Simulation summary

[DFT-r2SCAN] HfTi4N4 in I4/m, interstitial Be: Be binding energy (one added atom) = -1.66 eV, effective volume of one added beryllium atom = 5.8 Å³, M_tot(host cell + one Be atom) − M_tot(host cell) = 0.00 μB
[r2SCAN+rVV10] Hg₆Cd in P4/mmm: net spin moment = 0.00 μB/atom
[DFT-r2SCAN] NbPt₃ in I4/mmm: compression modulus = 274 GPa
[DFT-r2SCAN] PtSc6S4 in Cmcm, neutral S vacancy: total magnetic moment change ΔM upon vacancy formation = 0.00 μB
[r2SCAN+rVV10] MgMnTe₂ in R3m: maximum on-site magnetic moment = 4.38 μB, magnetisation μ0M = 0.00 T, lowest energy among non-FM spin configurations, referenced to FM = -53 meV per magnetic atom
[DD-r2SCANH with spin-orbit coupling] Cd₃(AsO₄)(BO₃) in Pna2₁: computed band-gap energy = 4.77 eV
[DFT-r2SCAN] Eu₂AuPb in P4/mmm: calculated density = 10.26 g/cm3, formation energy with respect to competing phases = 4 meV/atom, atomization energy per atom = 3.44 eV atom⁻¹, D(EF) = 0.63 per eV per atom
[DFT-r2SCAN] MgNi₂Ga in Fm3̄m, no spin: V/N = 12.5 Å^3/atom
[DFT-r2SCAN] CoNiSb₂ in P3̄m1, (011̄2) face: surface formation energy = 1.14 J m⁻²
[r2SCAN+rVV10] BiGeTe₃ in P3̄1m: compression modulus = 24 GPa
[DFT-r2SCAN] Li2MgGeO4 in Pmn21: E_form = -2.36 eV atom⁻¹
[PBEsol, at the ground state's structure] La2Zr2O7 in Fd-3m: estimated depth of the Ce³⁺ 5d level below the conduction band edge = 0.09 eV